First-principles data

Compound, Space group, Case, Theory, Remark, Result, lab value
Cu₃GeS₄, "P4̄3m, no. 215", -, "Meep, on r2SCAN+rVV10", -, polarization extinction ratio (PER) of the wire grid at 193 nm 31.8 dB; optical transmission through the wire-grid polarizer (WGP) at 193 nm 26 %, -
RbHf₂Zr₄As₃Te₆, "C2/m, no. 12", -, r²SCAN, -, "intraband plasma frequency for a-axis polarisation 3.73 eV; plasma frequency along the b axis 3.69 eV; intraband plasma frequency for c-axis polarisation 0.24 eV; ωp,mid/ωp,min 12.3", -
cobalt gallium vanadium selenide (CoGaV₃Se₈), "R3m, no. 160", -, r²SCAN, -, shear modulus 38 GPa; E-modulus 94 GPa, -
Mn-Ni-Be compound Mn₂NiBe, "P4/nmm, no. 129", -, r²SCAN, -, calculated electronic band gap 0.00 eV, -
cubic ZnO₂, -, -, HSE, -, volume per atom 9.7 Å^3/atom, -
Au₃AsS₃, "R3c, no. 161", "temperature: 600, bands: hse06, carriers: electrons, doping: 19", "AMSET without the carriers' screening of phonons (r2SCAN's bands fitted to HSE06's, with spin-orbit coupling)", -, "n-type Seebeck coefficient S (10¹⁹ cm⁻³, 600 K, AMSET) -434 uV/K; n-type PF_max at 600 K calculated with AMSET 54.3 μW/(cm K²); maximum n-type power factor along the best axis at 600 K (AMSET) 56.5 μW/(cm K²); thermoelectric power factor (PF) anisotropy ratio, best/worst axis, with electron doping optimised for the best axis (AMSET, T = 600 K) 1.1; maximum figure of merit zT under electron doping at 600 K using an assumed lattice thermal conductivity 1.74", -
Ta-Mo-Sn compound TaMo₂Sn, "P4₂/mmc, no. 131", -, r²SCAN, -, bulk modulus B 217 GPa, -
zirconium molybdenum sulfide (ZrMo₆S₈), "P1̄, no. 2", -, HSE, -, calculated electronic band gap 0.87 eV, -
silver mercury indium selenide (AgHgInSe₃), "C222₁, no. 20", "temperature: 600, bands: hse06, carriers: electrons, doping: 19", strained cells' stresses (r2SCAN+rVV10), -, AMSET input longitudinal modulus 55 GPa, -
copper platinum oxide (CuPtO₂), "Pmna, no. 53", temperature: 300, HSE, without scattering by spins, "largest principal value of the lattice thermal conductivity tensor at 300 K (HSE06, phonon BTE) 72.02 W m-1 K-1; κL,avg (300 K, isotopically pure, BTE, HSE06) 68.49 W m-1 K-1; 300 K lattice thermal conductivity (LTC) along a from the Peierls–Boltzmann equation using HSE06 72.02 W m-1 K-1; κ_lat along the b axis at 300 K from the phonon Boltzmann equation in HSE06 56.61 W m-1 K-1; κL along c at 300 K (HSE06, phonon BTE) 71.52 W m-1 K-1", -
orthorhombic FeSe₂, -, -, r²SCAN, -, largest principal value of the r2SCAN BTE lattice thermal conductivity tensor at 300 K 29.49 W m-1 K-1, -
MgHf₂CoNi₂Sb₃, "P3m1, no. 156", -, r²SCAN, -, formation energy -0.65 eV per atom, -
Ba4LuYGa2O10, P-1, -, HSE, -, calculated smallest direct gap 5.01 eV; calculated energy gap including spin-orbit interaction 4.99 eV, -
lithium zinc molybdenum oxide (Li₂Zn₂Mo₂O₉), "P3̄c1, no. 165", -, HSE, -, calculated electronic band gap 3.57 eV, -
Hf₄AsN₄Cl₂, "R3̄m, no. 166", -, r2SCAN+rVV10, -, shear modulus 32 GPa; E-modulus 85 GPa, -
La-Ag-Bi compound La₃Ag₃Bi₄, "I4̄3d, no. 220", "temperature: 900, bands: hse06, carriers: holes, doping: 19", "AMSET without the carriers' screening of phonons (r2SCAN's bands fitted to HSE06's, with spin-orbit coupling)", -, "μh (AMSET, 900 K) 26 cm²/(V s); hole drift mobility along the second-best axis at T = 900 K from AMSET 26 cm²/(V s); Fröhlich scattering fraction for holes in the impurity-free crystal at 900 K 94 %; polar optical phonon scattering rate of holes in the pure crystal at 900 K 60.2 per ps; AMSET carrier mobility at a p-type doping level of 10¹⁹ cm⁻³ and T = 900 K 24 cm²/(V s); σ (p = 10¹⁹ cm⁻³, 900 K, AMSET) 89 S/cm", -
copper mercury gallium telluride (CuHg₂GaTe₄), "P4̄2m, no. 111", (110) surface, r2SCAN+rVV10, -, surface energy γ 0.36 J/m², -
Ta-Nb-Re compound Ta₅NbRe₄, "P4/mmm, no. 123", (111) surface, r²SCAN, -, surface energy γ 3.41 J/m², -
gamma-Cu₂V₂O₇, -, -, r2SCAN+U, without LO-TO splitting, ω_max(Γ) 975 1/cm, -
Ca2Hf2ON3, R-3m, (01-12) surface, r²SCAN, -, surface energy γ 1.13 J/m², -
La₃AsO₃, "C2/c, no. 15", temperature: 300, "Boltzmann equation in PET-MAD, on a structure that the potential relaxed and DFT didn't", -, "mean LTC at 300 K (phonon Boltzmann equation, machine-learned force field) 4.83 W m-1 K-1; MLIP-BTE lattice thermal conductivity κL in the best-conducting direction at 300 K 6.18 W m-1 K-1; lattice thermal conductivity along the least conductive direction at 300 K (BTE, machine-learned potential) 2.58 W m-1 K-1; highest-to-lowest directional ratio of lattice thermal conductivity κl at 300 K obtained by solving the BTE with a machine learning potential (MLP) 2.40; κL,avg (300 K, isotopically pure, BTE, MLIP) 4.83 W m-1 K-1; mean relative phonon linewidth at 300 K (BTE, machine-learning potential) 1.53 %", -
barium samarium platinum oxide (BaSm₂PtO₅), "P4/mbm, no. 127", -, r²SCAN, -, bulk modulus B 143 GPa, -
baddeleyite TiO₂, -, -, r2SCANh, -, electronic part of the relative permittivity (εel) 6.32; frequency of the lowest Γ-point optical mode 135 1/cm; highest optical phonon frequency for q → 0 including the nonanalytic term 874 1/cm, "TiO2 (rutile, P42/mnm): electronic permittivity 7.37 (weighted mean over directions)"
Ag4WO5, I-4, (301) surface, r2SCAN+U, may be polar, surface energy γ 0.48 J/m², -